We ran DFT-PBE on Hf$_{3}$NbO$_{8}$ (space group P2/m) (remark: doubtful) and found that its near-Fermi-level density of states (DOS, window half-width ≈ 0.4 eV) is 0.254 states/eV per atom. When ordered Sb$_{2}$S$_{1.5}$Te$_{1.5}$ (space group C2/m) (+2% equibiaxial strain in (001)) is calculated with MACE-MPA-0+D3(BJ) (machine-learned potential), the mean atomic volume is 29 Å³ per atom.